At the DFT-r2SCAN level, a Ga atom (bonded to 4 O; 3.54 Å from the defect) at an O vacancy holding one H (charge +1; as H on metal; the missing O was bonded to 2 In, 1 Ga and 1 Zn; nearest metals In at 2.0 Å, Zn at 2.2 Å, In at 2.8 Å, Ga at 3.3 Å and Ga at 3.5 Å) in amorphous InGaZnO4 (cooled at 270 K/ps) (remark: such values missed their lab check; a learned potential made the glass; includes a lasting rearrangement of the glass) shows a ⁷¹Ga quadrupole coupling constant (C_Q) of 18.2 MHz and a quadrupolar asymmetry of 0.44.
According to r2SCAN+rVV10, P21/c ZrO2 with 6.25% of the cations replaced by Al, charge-balanced by O vacancies at 1.56% site concentration (clamped to the polar phase's (001) plane at +2% biaxial strain, in its own lowest orientation, one quasi-random Zr30Al2O63 cell) (remark: not checked against measurements) has a smallest pseudocubic lattice constant of 5.138 Å, an intermediate pseudo-cubic cell parameter of 5.145 Å and a longest edge of the pseudocubic cell of 5.362 Å.
According to r2SCAN+rVV10//rev-vdW-DF2, CH3N(C)CH3(a) → N(CH3)2(a) + C(a), RhAl(110), Al/Rh termination (remark: not checked against measurements) has a reaction energy for separately adsorbed reactants and products of 1.37 eV.
At the LAK on r2SCAN geometries level, a Ga atom (bonded to 4 O at 1.81 to 1.88 Å) in amorphous indium-gallium oxide (3:1 In:Ga) (defect-free, quenched sample 3) (remark: such values missed their lab check; a learned potential made the glass) shows a ⁷¹Ga quadrupole coupling constant (C_Q) of 20.1 MHz.
According to r2SCAN+rVV10//rev-vdW-DF2, HCOO adsorbed on Ru(0001) precovered with 0.6 cymene per nm² (1.59 nm² cell, cymene: p-cymene) (remark: the same calculation in rev-vdW-DF2 missed its lab check on clean surfaces) has a ΔE_form with H2O, CH4 and H2 gases as the energy reference of 0.71 eV.
According to r2SCAN+rVV10, SiHCl3 on a fluorinated β-Ga2O3(010) slab with 2.9 terminal and 8.7 bridging F per square nanometre (coverage 0.73 per nm², intact) (remark: the surface is metastable, as it has a lower form; at best metastable, as a reacted form is lower in r2SCAN+rVV10) has a shortest Cl(adsorbate)-Ga(surface) bond length of 2.42 Å, a shortest Si(adsorbate)-F(surface) bond length of 1.77 Å, a largest Si-Cl bond length change upon adsorption of 0.174 Å and a largest Si-H bond length change upon adsorption of 0.005 Å.
According to ωB97M-V/SMD//B3LYP-D4, the third transition structure along the Si–N scission pathway for the aqueous reaction of HF2⁻ with silicon nitride modeled as a SiH(OH)2-NHSiH3 cluster (3 further explicit waters, etchant at 1 mol/L, associative path; at this point: Si-N breaks) has a Wiberg bond index (WBI) for the Si-N bond to the departing group of 0.08, a charge of the central Si in Knizia's intrinsic atomic orbital scheme of 1.73 e and an IAO charge on the leaving N of -1.01 e.
At the TASK level, interstitial H near the interface of pseudomorphic Al0.25Ga0.75N on GaN(0001) (2.7 Å into the GaN from interface 1, the Ga face, (0001), of GaN against Al0.25Ga0.75N, bonded to 1 Ga + 1 N at charge +1, bonded to 3 Ga at charge -1) (remark: one site in one model; shallow levels aren't counted) shows an equilibrium charge state with EF = E_VBM of GaN of 1 e and a stable charge state for the Fermi level at the GaN conduction band minimum of -1 e.
According to DD-PBE0 on HSE06 geometries, N on Si's site in zinc-blende SiGe in F-43m (an ordered alloy, charge 0, spin 1/2, about Td symmetry, nucleus: Ge with 4 Si at 2.40 to 2.41 Å, 8.05 Å from the atom with the most spin, mean of 12 alike) (remark: rough, as it's sensitive to the k-mesh; the isotropic part lacks core polarization) has an a_iso(⁷³Ge) of -4.98 MHz and a ⁷³Ge anisotropic hf coupling A_aniso (A∥ = A_iso + 2A_aniso) of -0.09 MHz.
At the RPA+rSE@PBEsol//r2SCAN+rVV10 level, a freestanding MoS2 monolayer with adsorbed Mo(CO)6 (coverage 0.72 per nm², intact) (remark: not checked against measurements) shows an adsorption energy (negative if bound) of -0.37 eV.
At the DFT-PBEsol level, anatase TiO2 with 1 Sr for Ti and 2 interstitial H in 16 formula units (lowest arrangement found, stress-free, space group C2, the ideal anatase cell's axes a ≤ b) (remark: not checked against measurements) shows a cell parameter a of 3.763 Å, a unit-cell edge length b of 3.763 Å, a c of 10.082 Å, a volume per f.u. of 35.68 Å³ and a largest deviation of α, β or γ from 90° of 0.3 degrees.
According to ωB97M-V/SMD//B3LYP-D4, Si(OSiH3)2(CH3)–OSiH3 + F⁻(aq) (Si–O cleavage, low-k OSG cluster model) (3 further explicit waters, etchant at 1 mol/L, associative path) (remark: this method missed its lab check) has a ΔG of the reactant complex vs. separated reactants (25 °C) of 44.5 kJ/mol, a ΔG‡(TS1) vs. separated reactants (Si–F formation, 25 °C) of 55.0 kJ/mol, a ΔG of the adduct intermediate with respect to the separate reactants at 25 °C of 46.2 kJ/mol, a Gibbs free energy of TS2 (Si–O bond cleavage) relative to the separated reactants at 25 °C of 79.4 kJ/mol and a free energy of the product complex with respect to the isolated reactants at 25 °C of 62.7 kJ/mol.
At the DD-r2SCAN level, a complex of H in an interstitial position and Ga-site Sc (H_i–Sc_Ga) in alpha-gallium(III) nitride (net spin 1 μB at charge 0 and 0 μB at charge -1) (remark: one charge is never the lowest (negative U); the pair isn't bound at some charges) shows a configuration coordinate displacement ΔQ for the 0/-1 transition of 2.02 amu^½ Å and a peak atomic displacement for the 0/-1 charge-state pair of 0.27 Å.
At the ωB97M-V//r2SCAN+rVV10 level, the reaction O-SiH(NMe2)2* + H2O → O-SiH(NMe2)(OH)* + HNMe2 (co-reactant's ligand exchange; following O-H* + SiH(NMe2)3 → O-SiH(NMe2)2* + HNMe2; the grafted Si is bonded to one O of the surface) on α-cristobalite SiO2(101) with 4.9 single silanols per nm² (1.63 nm² cell) (remark: not checked against measurements) shows a precursor-state adsorption energy before reaction (negative = bound) of -0.70 eV and a reaction energy ΔE, separated reactants → separated products, at the most favorable site found of -0.50 eV.
According to DFT-r2SCAN, an H atom (neighbours Zn at 1.60 Å (which has 3 O), Zn at 1.73 Å (4 O); nearest O at 2.71 and 2.76 Å) at an O vacancy holding two H (charge +2; as one H on metal and a hydroxyl; the missing O was bonded to 2 In and 2 Zn; nearest metals Zn at 1.8 Å, Zn at 2.3 Å, In at 2.5 Å, In at 2.6 Å and Zn at 2.8 Å) in amorphous indium-zinc oxide (1:3 In:Zn) (remark: such values missed their lab check, which had only other elements; a learned potential made the glass; the sign means little, as η is near 1) has a C_Q (e²qQ/h) of ²H of 0.049 MHz and a quadrupolar asymmetry of 0.89.
At the CCSD(T)//ωB97X-D3(BJ) level, dissociative ionization of gas-phase IrHCl2 by electron impact to give IrCl2⁺ + H + 2e⁻ (remark: not checked against measurements) shows a thermodynamic threshold (T = 0 K) of 12.72 eV.
According to scalar-relativistic r2SCAN, an isolated S⁰–Pt⁰ atom pair (lowest electronic state found) has a highest occupied molecular orbital energy at a separation of 0.7 Å of -7.37 eV, a highest occupied molecular orbital energy at a separation of 0.8 Å of -6.13 eV, a highest occupied molecular orbital energy at a separation of 0.9 Å of -5.54 eV, a highest occupied molecular orbital energy at a separation of 1 Å of -5.10 eV, a highest occupied molecular orbital energy at a separation of 1.1 Å of -5.86 eV and a highest occupied molecular orbital energy at a separation of 1.2 Å of -5.55 eV.
According to r2SCAN on r2SCAN+rVV10 geometries, one He atom in SiBCN glass (H atomic fraction 8%, model stoichiometry Si28B24N54C8H10) (remark: not checked against measurements; the glass is a bond-switching model) has a median activation energy of permeability for 5 model cells (peak of the lowest-barrier path across the glass, gas-phase reference) of 0.31 eV and a median migration energy Em of 5 model cells (deepest site to the peak of the lowest-barrier path across the glass) of 0.31 eV.
According to RPBE on r2SCAN+rVV10 geometries, one Pd atom on free-standing graphene with a single C vacancy (remark: not checked against measurements; leaving the opening costs more) has a ΔE‡ for passage through the sheet, relative to the landing site of 3.39 eV.
According to r2SCAN+rVV10//rev-vdW-DF2, CH3NCH(O)O adsorbed on Cu(111) (remark: the same calculation in rev-vdW-DF2 missed its lab check; some starts fell apart, so it may be short-lived) has a reaction energy of formation from gaseous CH4, NH3, H2O and H2 of 3.96 eV.
At the ωB97X-D3(BJ) level, gaseous SnH2(NMe2)2 (name: bis(dimethylamido)dihydridotin) shows a Hirshfeld atomic charge of Sn of 0.52 e, a Hirshfeld charge of each terminal hydrogen attached directly to the central tin of -0.09 e and a Hirshfeld partial charge on each N(CH3)2 ligand of -0.17 e.
At the r2SCAN-D4/SMD//B3LYP-D4 with no outer waters and a literature proton hydration energy level, the dissociation step [Zn(C6H5O2)(H2O)4]⁺ = [Zn(C6H4O2)(H2O)4] + H⁺ (aqueous) (ligand, in any protonation state: catecholate) (remark: the same calculation in ωB97M-V/SMD missed its lab check; the method's mean absolute error on like measurements is 4.0 log units) shows a −log Ka at 25 °C of 6.5.
At the r2SCAN + T-matrix and Boltzmann transport level, C on P's site in zinc-blende GaP in F-43m (charge -1, no free-carrier scattering, 1e20 defects/cm³) (remark: this method missed its lab check on dopants that give free carriers) shows an average defect scattering rate of 0.5 THz phonons from mass contrast alone of 0.00066 ns⁻¹, an average defect scattering rate of 1 THz phonons from mass contrast alone of 0.011 ns⁻¹, an average defect scattering rate of 1.5 THz phonons from mass contrast alone of 0.062 ns⁻¹, an average defect scattering rate of 2 THz phonons from mass contrast alone of 0.23 ns⁻¹ and an average defect scattering rate of 3 THz phonons from mass contrast alone of 2.2 ns⁻¹.
According to DFT-PBEsol, Ru_2/(2×1)-O/W(110) (θ_O = 0.5 ML, O at 3-fold hollow sites) (lowest form found, including any reaction with the surface) (remark: the same calculation in r2SCAN+rVV10 missed its lab check; it reacts with the surface, and a lower structure may well be missing) has an Eb/n relative to isolated adatoms (positive = attractive) of 0.23 eV, an excess energy per atom relative to the bulk metal of 1.52 eV and an Eb = (E_slab + n E_atom − E_cluster/slab)/n of 6.25 eV.
According to LAK on r2SCAN geometries, an H atom (neighbours In at 1.83 Å (which has 4 O), In at 1.98 Å (5 O); nearest O at 2.64 and 2.66 Å) at an O vacancy holding one H (charge +1; as H on metal; the missing O was bonded to 2 In and 1 Ga; nearest metals Ga at 1.9 Å, In at 2.0 Å, In at 2.1 Å, Ga at 3.4 Å and In at 3.6 Å) in amorphous In-Ga oxide (In:Ga = 2:1) (remark: such values missed their lab check, which had only other elements; a learned potential made the glass) has a C_Q (e²qQ/h) of ²H of 0.075 MHz and a quadrupolar asymmetry of 0.12.
According to DFT (LDA), Pca2₁ HfO2 with 6.25% Si on the cation sites ((111) film at +1% biaxial strain, one quasi-random Hf30Si2O64 cell) (remark: not checked against measurements) has a direction-averaged clamped-strain static permittivity of 24.5, a through-thickness static dielectric constant at fixed strain of 25.3, a ⟨ε∞⟩ of 5.06, a static relative permittivity εr along the long axis a at constant strain of 19.4, a static dielectric tensor component ε22 at constant strain of 27.2 and a low-frequency dielectric constant along [001], the polar axis, at constant strain of 27.0.
According to r2SCAN-D4//ωB97X-D3(BJ), the gas-phase dissociative electron attachment e⁻ + Mo(CO)5(PMe3) → Mo(CO)4(PMe3)⁻ + CO (remark: not checked against measurements) has a thermodynamic threshold (T = 0 K) of 0.27 eV.
According to DFT-PBEsol, layered hexagonal (held flat) GaN with Ca on 16.7% of the cation sites and Ti on 16.7% of the cation sites (stress-free, one quasi-random Ga32Ca8Ti8N48 cell) (remark: not checked against measurements) has a ΔE vs. wurtzite (B4) of 246.1 meV per formula unit.
According to PBE0-D3(BJ)//ωB97X-D3(BJ), gas-phase abstraction from SiH2Cl2 by CH3 to form SiH2Cl and CH3Cl has a heat of reaction ΔH at 298 K of 102.4 kJ/mol.
At the PBE0-D3(BJ)//ωB97X-D3(BJ) level, the removal of SiH3 from gaseous Si(SiH3)F2 to leave SiF2 (remark: not checked against measurements) shows a 0 K bond dissociation energy of 1.37 eV.
According to optB88-vdW//rev-vdW-DF2, the dissociation of an adsorbed C6 chain into CCCC* and C2* on the Co/Si-terminated CoSi(100) surface (chain-C6: a chain of bare carbon atoms) (remark: the same calculation in rev-vdW-DF2 missed its lab check; the barrier may be far too high, as the path may not begin at the reactant's lowest pose) has an Ea from the adsorbed reactant of 1.21 eV.
According to scalar-relativistic LDA, an isolated Si⁰–In⁰ atom pair (lowest electronic state found, relative to the separate atoms) (remark: not checked against measurements) has a two-body interaction energy at 0.6 Å separation of 738.5 eV, a two-body interaction energy at 0.7 Å separation of 455.3 eV, a two-body interaction energy at 0.8 Å separation of 280.1 eV, a two-body interaction energy at 0.9 Å separation of 171.2 eV, a two-body interaction energy at 1 Å separation of 106.3 eV and a two-body interaction energy at 1.1 Å separation of 67.65 eV.